Simulation summary

formula; symmetry; system; functional; result
barium digermanide; #62; germanium-site gallium, 4c site (0.42, 0.25, 0.59); r2SCAN with HSE06 band edges; "number of unpaired electrons in the 0 charge state 1; number of unpaired electrons in the -1 charge state 0.00"
HfP₂S₆; #43; phosphorus vacancy; r2SCAN+rVV10 with HSE06 band edges; "number of unpaired electrons in the +1 charge state 0.00; number of unpaired electrons in the 0 charge state 1; number of unpaired electrons in the -1 charge state 0.00"